Computed values

At the DFT (PBEsol) level, the Zr-Ni-Cu-Al compound ZrNiCuAl (space group P3̄m1) shows a DOS near E_F (about ±0.4 eV) of 0.542 states/eV per atom.

At the TPSS level, Zr₃Si₂Ge (space group C2/c) shows a DOS near E_F (about ±0.4 eV) of 0.356 states/eV per atom.

At the r2SCAN+SOC level, the Ta_Ti[0] defect in titanium tantalum boride (TiTaB₃) (space group Cmcm) (50-atom supercell) shows a DOS near E_F (about ±0.4 eV) of 0.189 states/eV per atom.

At the TM level, the Nb-Au compound Nb₃Au₂ (space group I4/mmm) shows a DOS near E_F (about ±0.4 eV) of 0.660 states/eV per atom.

At the r2SCAN meta-GGA level, a neutral Sn vacancy in Ni9Sn2Sb (space group I4/mmm) (48-atom cell) shows a DOS near E_F (about ±0.4 eV) of 0.998 states/eV per atom.

According to r2SCAN meta-GGA, niobium iridium palladium silicide (Nb₄IrPd₃Si₄) (space group Pm) has a DOS near E_F (about ±0.4 eV) of 0.489 states/eV per atom.

According to HISS, the Sc-Ti-Rh compound ScTiRh (space group P4/nmm) has a DOS near E_F (about ±0.4 eV) of 0.437 states/eV per atom.

According to DFT (PBEsol), the Agᵢ[0] defect in Au-Ag-In compound Au₈AgIn₂ (space group Immm) (33-atom supercell) has a DOS near E_F (about ±0.4 eV) of 0.311 states/eV per atom.

According to HSE06 hybrid DFT, the In_Zn[0] defect in Zr-Co-Zn-In compound ZrCoZnIn (space group F4̄3m) (32-atom supercell) has a DOS near E_F (about ±0.4 eV) of 0.202 states/eV per atom.

According to HSE06 hybrid DFT, the Zn_Fe defect in potassium lanthanum iron oxide (KLaFe₂O₆) (space group P4/mmm) (1 out of 8) has a DOS near E_F (about ±0.4 eV) of 0.068 states/eV per atom, a degree of spin polarisation around E_F of 93.51 %, a total spin magnetic moment of the cell of 26 Bohr magnetons and a largest local magnetic moment (spin contribution) of 3.667 Bohr magnetons.

At the WC level, ordered Cd₀.₄Hg₀.₂Mg₀.₄S₀.₈Se₀.₂ (space group Imm2) shows a DOS near E_F (about ±0.4 eV) of 0.178 states/eV per atom.

At the r2SCAN meta-GGA level, the Pb_As defect in scandium palladium arsenide (ScPd₄As₂) (space group P4₂/mnm) (1 out of 8) shows a DOS near E_F (about ±0.4 eV) of 0.546 states/eV per atom.

According to rMS-RPBEl, the P_B defect in hexagonal TaB₂ (1 out of 16) has a DOS near E_F (about ±0.4 eV) of 0.342 states/eV per atom.

According to HSE06 hybrid DFT, As substituting for Si in Ti3FeAl3Si2 (space group P31m) (1 in 6) has a DOS near E_F (about ±0.4 eV) of 0.473 states/eV per atom.

According to vdW-DF3-opt1, NiBi2 (space group Pa-3) has a DOS near E_F (about ±0.4 eV) of 0.572 states/eV per atom.

At the r2SCAN meta-GGA level, the Va_Zr[0] defect in Zr-Au-Zn compound ZrAuZn₄ (space group P6/mmm) (36-atom supercell) shows a DOS near E_F (about ±0.4 eV) of 0.366 states/eV per atom.

At the DFT (PBEsol) level, the Va_Zr[0] defect (site 2 of 3) in ordered Zr₀.₇₅Ti₀.₂₅As (space group P3m1) (32-atom supercell) shows a DOS near E_F (about ±0.4 eV) of 0.437 states/eV per atom.

At the HSE06 hybrid DFT level, the Cd_Mg defect in Mg-Sc-Pt compound MgScPt (space group P31m) (1 out of 9) shows a DOS near E_F (about ±0.4 eV) of 0.566 states/eV per atom.

At the r2SCAN+SOC level, barium gallium silicide (Ba₃Ga₂Si₂) (space group C2/m) shows a DOS near E_F (about ±0.4 eV) of 0.402 states/eV per atom.

According to SG4, barium indium phosphide (BaInP) (space group Pnma) has a DOS near E_F (about ±0.4 eV) of 0.227 states/eV per atom.

At the DFT (PBEsol) level, the C_P defect (site 3 of 5) in molybdenum phosphide (Mo₈P₅) (space group Pm) (1 out of 10) shows a DOS near E_F (about ±0.4 eV) of 0.583 states/eV per atom.

At the r2SCAN+SOC level, Cu substituting for Pd (8-fold site) in MgY2Pd3Al4 (space group P-4m2) (1 in 12) shows a DOS near E_F (about ±0.4 eV) of 0.548 states/eV per atom.

At the BEEF-vdW level, the Va_La[0] defect in lanthanum iridium gallium arsenide (La₂Ir₄GaAs₃) (space group P4̄m2) (30-atom supercell) shows a DOS near E_F (about ±0.4 eV) of 0.566 states/eV per atom.

At the r2SCAN meta-GGA level, Pd substituting for Pt in SrPt2Cd4 (space group P42/mnm) (1 in 8) shows a DOS near E_F (about ±0.4 eV) of 0.351 states/eV per atom.

At the r2SCAN meta-GGA level, a neutral Al-on-Cr antisite in Nb2Cr3Al (space group R-3m) (24-atom cell) shows a DOS near E_F (about ±0.4 eV) of 0.679 states/eV per atom.

At the DFT (PBEsol) level, the Va_Si[0] defect in lutetium copper silicide (LuCu₂Si₂) (space group I4/mmm) (25-atom supercell) shows a DOS near E_F (about ±0.4 eV) of 0.298 states/eV per atom.

At the vdW-DF2 level, As substituting for Se (site 1 of 4) in SnPt3Se8 (space group P-3m1) (1 in 32) shows a DOS near E_F (about ±0.4 eV) of 0.184 states/eV per atom.

At the DFT (PBEsol) level, the Hg_Al defect in barium lanthanum aluminum germanide (BaLaAl₂Ge₂) (space group P3̄m1) (1 out of 8) shows a DOS near E_F (about ±0.4 eV) of 0.470 states/eV per atom.

At the r2SCAN meta-GGA level, the Va_In[0] defect (8-fold site) in La-Ru-In compound La₉Ru₄In₅ (space group I4/mmm) (36-atom supercell) shows a DOS near E_F (about ±0.4 eV) of 0.778 states/eV per atom.

At the r2SCAN meta-GGA level, a neutral Mn vacancy in LiCu3MnSe4 (space group P-43m) (36-atom cell) shows a DOS near E_F (about ±0.4 eV) of 0.579 states/eV per atom, a degree of spin polarisation around E_F of 33.24 %, a total spin magnetic moment of the cell of 8.537 Bohr magnetons and a largest local magnetic moment (spin contribution) of 3.524 Bohr magnetons.

According to HSE06 hybrid DFT, the Va_Pt[0] defect (next to 6 La and 1 Ru) in La-Ru-Pt-Pd compound La₆RuPt₂Pd (space group R3) (30-atom supercell) has a DOS near E_F (about ±0.4 eV) of 0.710 states/eV per atom.

At the HSE06 hybrid DFT level, the Zn_Pt defect in Cr3Si-type Ti₃Pt (1 out of 8) shows a DOS near E_F (about ±0.4 eV) of 0.815 states/eV per atom.